Compound & Method & Heat of formation [eV/atom] \\
\hline
MnP-type PdSn & r²SCAN & -0.51 \\